Simulation summary

When the reaction MoCp2Cl2* → MoCpCl2* + (Cp)* on Mo(110) precovered with 1.7 (Cp) per nm² (1.75 nm² cell) is calculated with r2SCAN+rVV10//rev-vdW-DF2 (remark: the same calculation in rev-vdW-DF2 missed its lab check on clean surfaces' barriers; the path may rise further; any barrier to entering the layer is left out; only an estimate, as no saddle converged), the TS energy vs. gas-phase reactant is -2.37 eV.